Calculated properties

Mo at the Σ7 (321)[-111] symmetric tilt grain boundary in fcc Rh, substituting for Rh, 1.23 solute atoms per nm²; r²SCAN (remark: the solute's site lies off the boundary plane); shortest Mo-Rh distance 2.58 Å; Bader charge of the Mo solute 1.08 e; expansion normal to the boundary, relative to the clean one 0.01 Å